Calculated properties

180-degree domain wall lying in (010) in ferroelectric Pca21 ZrO2, with the tetragonal pattern kept and the polar layers in register, at -1% biaxial strain across the polar axis by HSE06 on r2SCAN+rVV10 geometries (remark: not checked against measurements) => DW energy 296 mJ/m², energy barrier for collective wall migration by one step (O remains in its cation tetrahedron) 31.7 mJ/m²